DFT results

Calculations on Ni2TiTe3 (space group P2_1/m) with r2SCAN+rVV10 yield a bulk modulus B0 of 36 GPa. Calculations on La6UO12 (space group R-3) with r2SCAN+rVV10 yield a bulk modulus B0 of 131 GPa. Calculations on Rh3ZnAl2 (space group P-3m1) with r²SCAN yield a bulk modulus B0 of 210 GPa. Calculations on PrY7Pd40Sn8 (space group I4/mmm) with r²SCAN yield a bulk modulus B0 of 134 GPa. Calculations on Ti8Si (space group I4/mmm) with r²SCAN yield a bulk modulus B0 of 121 GPa. Calculations on TiNb7 (space group I4/mmm) with r²SCAN yield a bulk modulus B0 of 165 GPa. With r²SCAN, we obtain for Li4MgSi (space group P-3m1) a bulk modulus B0 of 32 GPa. With r2SCAN+rVV10, we obtain for SbAsSe3 (space group Pnma) a bulk modulus B0 of 25 GPa. With r2SCAN+rVV10, we obtain for Ca16Mg7FeBi16 (space group P1) a bulk modulus B0 of 34 GPa. Calculations on AlSiSe (space group R-3m) with r²SCAN yield a bulk modulus B0 of 28 GPa. Calculations on Nb36PdGa17C18 (space group P-6m2) with r²SCAN yield a bulk modulus B0 of 188 GPa. Calculations on hexagonal antiperovskite Ba3SbN (space group P63/mmc) with r²SCAN yield a bulk modulus B0 of 29 GPa. Calculations on SbSe (space group Cmce) with r2SCAN+D4 yield a bulk modulus B0 of 28 GPa. Calculations on SrNi4As2 (space group P42/mnm) with r2SCAN+rVV10 yield a bulk modulus B0 of 133 GPa. Calculations on LaNi2ZnAl4 (space group Immm) with r²SCAN yield a bulk modulus B0 of 97 GPa. With r²SCAN, we obtain for La4AuSi5O18 (space group P1) a bulk modulus B0 of 71 GPa.